DFT results

Compound	Symmetry	System	Theory	Result
Ba3SrMo4O16	P1	-	DFT (r2SCAN)	self-trapped electron level depth 1.95 eV; EST (electron) 0.90 eV; Mo-centered electron polaron level depth 1.95 eV
SrMgHf7O16	P1	treated as non-magnetic	PBE0	ΔEf -3.49 eV/atom